r²SCAN+rVV10 run on silicon (100)-(2×1) with a single fluorine on each dimer atom, etch step (*Si)2GeF2 + F(g) → Ge-F-Si, with the radical bridging the two atoms whose bond has parted (F• breaking the Ge-Si back bond, from the Ge side; once the site has reacted with 1 F2; Ge in place of the reacting Si atom), cell area 1.18 nm² (remark: not checked against measurements; its electronic state is in doubt; other bonds change too) finished: ΔE from the separated reactants to the product = -2.69 eV
rev-vdW-DF2 run on RhCl(PF3)2 + Al → Rh(PF3)2 + AlCl (all species adsorbed on Al/Rh-terminated RhAl(110)) (remark: this method puts whole depositions too far uphill) finished: energy change of the surface reaction, each species adsorbed on its own = -1.63 eV
r²SCAN+rVV10//rev-vdW-DF2 run on surface reaction CH3C(O)O* + O* ⟶ CH2C(O)O* + OH* on the Cu(111) slab (remark: not checked against measurements) finished: energy change of the surface reaction, each species adsorbed on its own = 0.40 eV
optB88-vdW//rev-vdW-DF2 run on cleavage of the bond between Al and one CH3CH(CH2)CH3 ligand in Al(CH3CH(CH2)CH3)2(Me-amd)* yielding Al(CH3CH(CH2)CH3)(Me-amd)* and CH3CH(CH2)CH3* on the Al/Ni termination of NiAl(110), Me-amd: N,N'-dimethylacetamidinate (remark: this method puts whole depositions too far uphill) finished: energy change of the surface reaction, each species adsorbed on its own = -0.09 eV
r²SCAN+rVV10//rev-vdW-DF2 run on the reaction CH3N(CH3)CH2CH2NCH3* → CH3N(CH3)CH2CHNCH3* + H* on Ni/Si-terminated NiSi(111) (remark: not checked against measurements) finished: energy change of the surface reaction, each species adsorbed on its own = -0.57 eV
r²SCAN+rVV10//rev-vdW-DF2 run on surface decomposition of SiHI* to SiH* + I* on the Si termination of TiSi2(111) in the C54 phase (remark: not checked against measurements) finished: energy change of the surface reaction, each species adsorbed on its own = -0.03 eV
ωB97M-V//r²SCAN+rVV10 run on amorphous Si3N4 with 4.3 NH2 and 4.3 NH per nm², reaction N-H* + benzaldehyde → N-(benzaldehyde·H)*, 1.16 nm² cell (remark: not checked against measurements; its edge-sharing tetrahedra may be unusually reactive; one patch of a glass that a learned potential made; the slab has a lower form) finished: ΔE_rxn (separated reactants → adsorbed products) = -1.11 eV
RPBE//r²SCAN+rVV10 run on Pt(111) with its terrace covered by 5.6 Cl per nm², etch step *PtCl3 + *Cl → PtCl4(g) (the Pt is an adatom, and takes Cl from the terrace), cell area 1.07 nm² (remark: not checked against measurements; its electronic state is in doubt; the open-shell product is less sure) finished: reaction energy with the separated products as the final state = 1.73 eV, desorption energy of the product molecule = 1.31 eV, E_des of the product from its lowest-energy adsorbed state found = 1.36 eV
HSE06-D3(BJ)//r²SCAN+rVV10 run on methylated a-SiO2 (SiOCH model) with 2.8 Si-CH3 and 1.4 OH per nm², reaction O-H* + SiH2(NEt2)2 → O-SiH2(NEt2)* + HNEt2 (SiH2(NEt2)2 = bis(diethylamino)silane), supercell area of 1.45 nm² (remark: not checked against measurements; one patch of a glass that a learned potential made; the slab may have a lower form) finished: ΔE_rxn (separated reactants → adsorbed products) = -1.32 eV, energy of the separated products relative to the separated reactants = -1.03 eV, desorption energy E_des of the gas-phase product = 0.29 eV
optB88-vdW//rev-vdW-DF2 run on elementary step Hf(NH)Cl3* → HfCl3* + NH* on HfN(100) with mixed Hf/N termination (remark: this method puts whole depositions too far uphill; the program warned about an electronic state) finished: energy change of the surface reaction, each species adsorbed on its own = 2.23 eV
RPBE//rev-vdW-DF2 run on CH3CH2CH2* dissociation to CH3CHCH2* + H* at the (111) surface of molybdenum (remark: not checked against measurements) finished: energy change of the surface reaction, each species adsorbed on its own = -0.18 eV
optB88-vdW//rev-vdW-DF2 run on Ir(111): cyclo[CH2CH2CH2CH2CH2CH]* → cyclo[CH2CH2CH2CH2CHCH]* + H* (remark: not checked against measurements) finished: energy change of the surface reaction, each species adsorbed on its own = -0.01 eV
rev-vdW-DF2 run on dissociation step *CCHC(CC)CHCHCC → *CCHCCHCHCC + *C2 on the (0001) facet of Ru (remark: not checked against measurements) finished: energy change of the surface reaction, each species adsorbed on its own = 0.14 eV
HSE06-D3(BJ)//r²SCAN+rVV10 run on amorphous Al2O3 with 7.2 OH per nm², reaction [C2H5O]* + MoOCl4 → Cl* + [C2H5O]MoOCl3 at a full inhibitor layer of ethanol (bound by EtOH + OH* → C2H5O* + H2O; 5.4 per nm²), less one molecule per cell,, 1.11 nm² cell (remark: not checked against measurements; in the adsorbed product the ligand only bridges to the surface; one patch of a glass that a learned potential made; the slab has a lower form) finished: ΔE_rxn (separated reactants → adsorbed products) = -0.65 eV
rev-vdW-DF2 run on the reaction CNH2* → CNH* + H* on Si-terminated TiSi(210) (axes b < c < a) (remark: not checked against measurements) finished: energy change of the surface reaction, each species adsorbed on its own = 0.25 eV
rev-vdW-DF2 run on reaction Ru(tmm)(CO)2* → Ru(CO)2* + tmm* on Al-terminated RuAl(100), tmm: trimethylenemethane (remark: this method puts whole depositions too far uphill; a bond is so stretched that an adsorbate may be little more than its pieces) finished: energy change of the surface reaction, each species adsorbed on its own = -0.29 eV
optB88-vdW//r²SCAN+rVV10 run on a-Ta2O5 (4.7 OH/nm²), reaction O-H* + HfCpCl3 → O-Hf(C5H5)Cl2* + HCl (HfCpCl3 = trichloro(cyclopentadienyl)hafnium), supercell area of 1.27 nm² (remark: not checked against measurements; one patch of a glass that a learned potential made; other bonds change too; the slab has a lower form) finished: ΔE_rxn (separated reactants → adsorbed products) = -1.46 eV, energy of the separated products relative to the separated reactants = -0.91 eV, desorption energy E_des of the gas-phase product = 0.54 eV
RPBE//rev-vdW-DF2 run on CH3N(C)CH2C* dissociation to CH3N(C)CHC* + H* at the (111) surface of nickel (remark: not checked against measurements) finished: energy change of the surface reaction, each species adsorbed on its own = 0.07 eV
optB88-vdW//rev-vdW-DF2 run on NH3 + I → NH2 + HI reaction with all species adsorbed on Al/Ir-terminated IrAl(110) (remark: not checked against measurements) finished: energy change of the surface reaction, each species adsorbed on its own = 1.52 eV
optB88-vdW//rev-vdW-DF2 run on the reaction PtCl(CO)* → PtCl* + CO* on Si-terminated PtSi(011) (axes b < a < c) (remark: this method puts whole depositions too far uphill) finished: energy change of the surface reaction, each species adsorbed on its own = 1.03 eV
optB88-vdW//rev-vdW-DF2 run on dissociation step *CF3C(O)2CHC(CF3)O → *CHC(CF3)O + *CF3C(O)O on the (211) facet of Rh (remark: not checked against measurements) finished: energy change of the surface reaction, each species adsorbed on its own = -1.04 eV
r²SCAN+rVV10 run on amorphous HfO2 with 6.7 OH per nm², reaction O-H* + Hf(NEtMe)4 → O-Hf(NEtMe)3* + HNEtMe (Hf(NEtMe)4 = tetrakis(ethylmethylamido)hafnium) at a full inhibitor layer of aniline (bound by aniline + OH* → C6H6N* + H2O; 4.2 per nm²), less one molecule per cell,, 1.19 nm² cell (remark: not checked against measurements; a surface atom is drawn up, over an unknown barrier; one patch of a glass that a learned potential made) finished: ΔE_rxn (separated reactants → adsorbed products) = -0.43 eV, energy of the separated products relative to the separated reactants = 0.61 eV
r²SCAN+rVV10 run on organosilicate glass (SiCOH) with CH3/Si = 2/3 (Si27C18O45H54 model), reaction Si-CH3 + H2S → Si-SH + CH4 of one molecule with one Si-CH3 bond, one bond chosen for a low TS, 1.83 Å long, coordination 3 O + 1 C at the attacked Si and 3 H + 1 Si at the leaving C, angles to the bond at that C 111°, 111°, 111° (remark: this method missed its lab check on reaction energies; the glass is a bond-switching model) finished: energy of reaction (referenced to the free gas and pristine glass, with the byproduct desorbed to the gas phase, negative when favorable) = -0.65 eV
r²SCAN+rVV10//rev-vdW-DF2 run on elementary step Ti(NH2)I2* → TiI2* + NH2* on TiN(100) with mixed N/Ti termination (remark: this method puts whole depositions too far uphill) finished: energy change of the surface reaction, each species adsorbed on its own = 1.31 eV